DFT results

Within HSE06, Sc4SbTe3 [Pmm2] is found to have an atomic volume of 25.5 Å³ per atom. Within EAM (force field), L10 NiFe ([100], [001] shear strain component = +1.12%) is found to have an energy difference ΔE with respect to the unstrained lattice of 1.337 meV atom⁻¹ and a shearing stress (τ) of 3.701 GPa.